crystal & space group & case & functional & result \\
\hline
tetragonal perovskite NbSrO$_3$ & I4/mcm, no. 140 & under an applied pressure of 2.5 GPa & r2SCAN & density of states within about 0.2 eV of the Fermi energy 0.248 states/eV per atom \\
In$_8$NiCuMn$_2$ & P422, no. 89 & - & PBE & formation enthalpy 0.01 eV/atom \\
Co$_2$TaCu & P4/mmm, no. 123 & - & SevenNet-0 (machine-learned potential) & cell volume per atom 12.3 Å3/atom \\
Sn$_4$Se$_5$S$_3$ & Cm, no. 8 & +1% [100] uniaxial strain, lateral dimensions fixed & PBE & m$_e$* 0.37 m₀ \\
Cd$_4$S$_2$SeTe & R3m, no. 160 & +2% (0001) biaxial strain & Stillinger-Weber (force field) & cell volume per atom 28.4 Å3/atom \\
Ge3Si7 & R3m & -1% biaxial strain in the (0001) plane & PBEsol & strain energy 2.664 meV per atom; mean in-plane stress (negative in compression) -2.084 GPa \\
Bi$_2$NbTa & Imm2, no. 44 & - & PBE & density 12.37 g/cm^3; mean nearest-neighbor separation 2.884 angstrom; unit-cell parameter a 3.814 angstrom; unit-cell parameter b 3.874 angstrom; unit-cell edge length c 12.57 angstrom; ⟨d$_{NN}$⟩ (Bi site, 6-fold coordination) 2.890 angstrom \\
CuBr$_2$ (copper(II) bromide) & - & free-standing 2D crystal & MS2 & density of states within about 0.2 eV of the Fermi energy 1.066 states/eV per atom; spin polarization near the Fermi level -99.97 %; maximum atom-resolved spin moment 0.519 μB \\
Zn2STe & R3m & - & RPBE & calculated direct band gap 0.405 eV \\
Ti$_3$NiCu$_2$S$_8$ & R-3m, no. 166 & - & PBE & total magnetic moment per atom 0.11 Bohr magnetons per atom \\
Ni$_2$Pt$_2$Fe & Imm2, no. 44 & - & PBE & density of states within about 0.2 eV of the Fermi energy 1.067 states/eV per atom; spin polarization near the Fermi level -61.08 %; maximum atom-resolved spin moment 2.973 μB \\
WC (tungsten carbide) & P6$_3$mc, no. 186 & in the WN lattice & PBE & mean nearest-neighbor separation 2.011 angstrom; ⟨d$_{NN}$⟩ (C site, 4-fold coordination) 2.058 angstrom \\